DFT results

Formula & Symmetry & Method & Magnetic moment per atom [μB per atom] \\
\hline
AlLiB4 & Immm, orthorhombic & PBE & 0.0 \\
BiInAu2 & P-6m2, hexagonal & r2SCAN & 0.0 \\
Ta5Ni4As4 & I4/m & r2SCAN & 0.0 \\
LiAu7 & Im-3m & r2SCAN & 0.0 \\
TiO2 & P-3m1, trigonal & r2SCAN & 0.0 \\
Nb3NaO8 & C2/c, monoclinic & r2SCAN & 0.0 \\
HgPt2Ca2 & Immm, orthorhombic & r2SCAN & 0.0 \\
cristobalite-type AlPO4 & I-4, tetragonal & PBE & 0.0 \\